Computed values

At the r2SCAN+rVV10 level, Co₂O₅Te [C2/c] shows a shear modulus of 47.5 GPa and an elastic modulus of 123 GPa.

According to r2SCAN meta-GGA, Dy₃Mn₂Si₃ [Cmcm] has a shear modulus of 67 GPa and an elastic modulus of 161 GPa.

According to r2SCAN meta-GGA, Cr₃Pd₇Ta₂ [P-3m1] has a shear modulus of 75 GPa and an elastic modulus of 198 GPa.

At the r2SCAN+U level, Cr₃Mo₂O₁₂ [Cm] shows a shear modulus of 60 GPa and an elastic modulus of 155 GPa.